Q: What does RPBE ΔSCF on r²SCAN+rVV10 geometries give for an O atom (in C4H10AlO; bonded to C and Al, and to Si of the surface) of reacted AlMe2(OiPr) (split into C4H10AlO (on Co and Si) and CH3 (on Si)) on adsorbate-free CoSi2(111) cut to expose an intact Si-Co-Si sandwich layer (coverage 0.91 per nm²) (remark: its lab check passed, but had no case like this; other products may be lower)?
A: The O 1s binding energy (referenced to the Fermi level, calibrated to one measured line) is 532.37 eV.

Task: estimate the LDA result for monoclinic Hf0.5Zr0.5O2, space group P21/c, doped with lanthanum (12.5% of cation sites) and containing 3.12% compensating oxygen vacancies (stress-free, one quasi-random Hf14Zr14La4O62 cell).
Answer: tr(ε^S)/3 (static, relative) 19.4, ε_min^S (static, smallest principal value) 16.7, intermediate principal component of the static permittivity tensor (clamped) 19.9 and largest principal static εr at constant strain 21.5

Task: estimate the r²SCAN with HSE06 band edges result for Y on the Sn site (YSn) in tetragonal rutile O2Sn (remark: a further charge may be stable; this method missed its lab check).
Answer: most positive stable charge state 0.00 e and lowest stable net charge -1 e

Task: estimate the r²SCAN+rVV10 result for an α-In2Se3-type monolayer of Ga2Se3 (at +1% biaxial strain, in a form that is polar, but stacked as AbBaC, on the polar form's lattice) (remark: not checked against measurements).
Answer: ΔE relative to the polar phase 6.57 meV per 5-atom cell

Q: What does PW6B95-D3(BJ)//ωB97X-D3(BJ) give for the gas-phase abstraction Ir(acac)(CO)2 + H → Ir(CH3C(O)CHC(CH2)O)(CO)2 + H2 (acac: acetylacetonate) (remark: the same calculation in ωB97M-V missed its lab check on transition metals' reaction enthalpies)?
A: The reaction enthalpy ΔHr (298 K) is -44.4 kJ/mol.

Task: estimate the RPBE//rev-vdW-DF2 result for AlI3 adsorbed on (110)-oriented, Al/Ni-terminated NiAl after predeposition of 12.8 Al atoms per nm² (0.94 nm² cell) (remark: the same calculation in rev-vdW-DF2 missed its lab check on clean surfaces; it may split as it lands).
Answer: adsorption energy penalty vs. the clean surface (positive = weaker binding) -0.09 eV

Q: What does PBE0-D3(BJ) give for gaseous InH3(AsH3)?
A: The dipole moment is 3.15 D, the E(HOMO) is -7.67 eV, the theoretical H-L gap is 6.66 eV, the ZPE correction to the electronic energy is 108.4 kJ/mol, the standard molar entropy at 298 K is 339 J/(mol K) and the harmonic wavenumber of the most intense infrared absorption is 597 1/cm.

Task: estimate the rev-vdW-DF2//r²SCAN+rVV10 result for the removal of one surface atom as AlBr3(g) on HBr-treated Al2O3(0001) (alpha phase, bare before treatment, 2.9 molecules adsorbed per nm²) (1.37 nm² cell) (remark: not checked against measurements; an upper bound).
Answer: ΔE_removal at the most favorable site found, with any ligands drawn from the surface 7.09 eV

Task: estimate the HSE06 + transition-state theory with r²SCAN prefactors result for V_O defect in amorphous Ga-Zn oxide, Ga/Zn = 2/1 (168-atom sample no. 4) (remark: a learned potential made the glass; not checked against measurements).
Answer: log10 D (cm²/s) at 100 °C, q = +2 -20.5, log10 D (cm²/s) at 200 °C, q = +2 -16.6, log10 D (cm²/s) at 300 °C, q = +2 -14.0 and log10 D (cm²/s) at 400 °C, q = +2 -12.2

Q: What does r²SCAN give for wurtzite-structure AlN with 33.3% of its cation sites occupied by In ((0001) film at -1% biaxial strain, one quasi-random Al32In16N48 cell) (remark: the same calculation in r2SCAN+rVV10 missed its lab check)?
A: The optical dielectric constant normal to the c-axis is 4.95 and the high-frequency relative permittivity ε∞ along c is 5.21.

Q: What does rev-vdW-DF2 on r²SCAN+rVV10 geometries give for the reaction Si-N + HBr → Si-Br + H-N of one molecule with one Si-N bond in a-SiCN:H with 39 at.% H (modeled as Si36N22C28H54) (mean over 3 typical bonds) (remark: the same calculation in r2SCAN+rVV10 missed its lab check on reaction energies; the glass is a bond-switching model; many such bonds gave no path)?
A: The ΔE_rxn (vs. free molecule + empty glass, negative = favourable) is -0.23 eV.

Q: What does HSE06 (partly with r²SCAN force constants) + Boltzmann transport (3- and 4-phonon and isotope scattering) give for wurtzite BeO (300 K, relaxation-time approximation)?
A: The MFP at the 10% point of the phonon thermal conductivity accumulation function is 56 nm, the MFP at the 50% point of the phonon thermal conductivity accumulation function is 92 nm and the MFP at the 90% point of the phonon thermal conductivity accumulation function is 1000 nm.

Q: What does r²SCAN-D4//ωB97X-D3(BJ) give for the gas-phase electron-impact dissociative ionization Li(OH) + e⁻ → Li⁺ + OH + 2e⁻ (remark: not checked against measurements)?
A: The thermodynamic threshold energy at 0 K is 9.56 eV.

Q: What does LC-ωPBE-D3(BJ)/SMD//B3LYP-D4 give for the reaction HF + SiH(OH)(GeH3)2 → SiHF(OH)(GeH3) + GeH4 in aqueous solution (undissociated molecules at 1 mol/L in pure water, no explicit solvent) (remark: checked against only a few measurements; the continuum hydrates HF too weakly)?
A: The ΔG_rxn at 25 °C is -119.5 kJ/mol.

Q: What does r²SCAN + T-matrix and Boltzmann transport give for substitutional Si (SiC) in diamond (C) (neutral, 1e20 defects/cm³) (remark: this method missed its lab check)?
A: The average inverse phonon lifetime due to defects at 4 THz is 0.15 ns⁻¹, the average inverse phonon lifetime due to defects at 6 THz is 0.83 ns⁻¹, the average inverse phonon lifetime due to defects at 8 THz is 3.3 ns⁻¹, the average inverse phonon lifetime due to defects at 12 THz is 71 ns⁻¹, the average inverse phonon lifetime due to defects at 16 THz is 160 ns⁻¹ and the average inverse phonon lifetime due to defects at 24 THz is 87 ns⁻¹.

Q: What does scalar-relativistic r²SCAN give for the Rh + In system (two neutral atoms in free space) (lowest electronic state found, classical scattering by the repulsive part of the potential, by centre-of-mass energy) (remark: not checked against measurements)?
A: The σm at 100 eV is 5.22 Å², the σm at 300 eV is 3.37 Å², the σm at 1000 eV is 1.88 Å² and the σm at 3000 eV is 1.04 Å².

Task: estimate the PBEsol on HSE06 geometries result for the complex formed by interstitial O and As on the Si site (O_i–As_Si) in alpha-quartz O2Si (charge 0, spin 1/2, about C1 symmetry, nucleus: O with 1 Si at 1.61 Å and 1 As at 1.75 Å, 2.4 Å from the atom with the most spin).
Answer: ¹⁷O hyperfine coupling (Axx + Ayy + Azz)/3 -2.92 MHz, anisotropic part b of the ¹⁷O hyperfine interaction (A∥ = a_iso + 2b) -10.2 MHz, electric quadrupole interaction constant eQV_zz/h of O-17 -6.90 MHz and atomic spin population (Voronoi partitioning) 0.055 electrons

Task: estimate the LAK on r²SCAN geometries result for an H atom (neighbours In at 1.81 Å (which has 3 O), In at 1.92 Å (5 O); nearest O at 2.71 and 2.78 Å) at an O vacancy holding two H (charge 0; as two H on metals; the missing O was bonded to 2 In and 1 Zn; nearest metals In at 2.0 Å, In at 2.1 Å, Zn at 2.2 Å, Ga at 2.9 Å and Zn at 3.3 Å) in amorphous InGaZnO4 cooled from the melt at 3 K/ps (remark: such values missed their lab check, which had only other elements; a learned potential made the glass).
Answer: ²H NMR quadrupolar coupling parameter C_Q 0.077 MHz and quadrupole asymmetry parameter η 0.10

Q: What does rev-vdW-DF2 give for the dissociation of adsorbed RuCl into adsorbed Ru and Cl on Ru(0001)?
A: The length of the breaking Ru-Cl bond in the transition state is 2.69 Å, the imaginary frequency of the transition state (magnitude, rigid slab) is 46 1/cm, the Bader charge on the adsorbate in the transition state (net) is -0.40 e and the change in forward activation energy on including zero-point energy is -0.01 eV.

Q: What does optB86b-vdW give for untwisted double-layer MoS2 with staggered AbA BcB stacking order (under a vertical pressure of 1 GPa, sites lettered from the bottom, anions in capitals) (remark: not checked against measurements)?
A: The electrostatic potential of the top vacuum region relative to the bottom one is -74.3 mV, the wavenumber of the rigid-layer shear mode is 25.9 1/cm, the wavenumber of the rigid-layer breathing mode is 43.2 1/cm, the energy difference between the two topmost valence bands at K is 81 meV and the site-averaged interlayer electrostatic potential difference φ_upper − φ_lower is -72.2 mV.

Task: estimate the rev-vdW-DF2 on r²SCAN+rVV10 geometries result for single Cr atom on suspended single-layer 1T-HfSe2 with one V_Se in the top face (remark: the same calculation in r2SCAN+rVV10 missed its lab check).
Answer: adsorption energy at the most stable site, relative to the isolated atom (positive = bound) 2.33 eV and energy of the most strongly bound site measured from the adatom state on the pristine sheet 0.10 eV

Q: What does r²SCAN give for Mg impurity in Al3Sc (Pm-3m) (rich limits set by the pure elements or spontaneous vacancies, ignoring other compounds) (remark: this method missed its lab check)?
A: The activation energy for Al-vacancy-mediated diffusion at equilibrium under Al-rich conditions, referenced to the most stable site is 2.78 eV and the equilibrium activation energy for diffusion by the Al vacancy mechanism, relative to its most stable site (Sc-rich limit) is 1.97 eV.

Task: estimate the GGA-PBEsol result for the band of the Si-B stretch of BH2 bonded to two Si (mixed with the wag of BH2 bonded to two Si; motion of the slab's own bonds; the higher in wavenumber of 2 such; one mode per cell) at the reacting site after the step BH3(g) + H* → BH2* + H2(g) (at a surface Si atom) on Si(001)(2×1)-H (2.4 nm² cell) (remark: the product may have lower forms).
Answer: harmonic vibrational wavenumber ν̃ 650 1/cm

Task: estimate the transition-state theory on ωB97M-V//r²SCAN+rVV10 result for bis(ethylcyclopentadienyl)ruthenium adsorbed on a full inhibitor layer of aniline (bound by aniline + OH* → C6H6N* + H2O; 2.3 per nm²), less one molecule per cell, on hydroxylated m-ZrO2(-111) slab carrying 4.5 bridging OH per nm² (1.33 nm² cell) (remark: not checked against measurements; with estimated vibrations).
Answer: Ea(molecular desorption, 250 °C) in the Arrhenius rate law 1.26 eV, base-10 logarithm of the rate constant for desorption of the intact molecule in s⁻¹ at 150 °C 3.2, base-10 logarithm of the rate constant for desorption of the intact molecule in s⁻¹ at 250 °C 6.1 and base-10 logarithm of the rate constant for desorption of the intact molecule in s⁻¹ at 350 °C 8.0